Simulation summary

1. C10H24Cu2N4O8 [P-1]: r2SCAN+D3(BJ) (remark: not the ground state; doubtful: two programs disagree under rVV10) c lattice constant 8.237 Å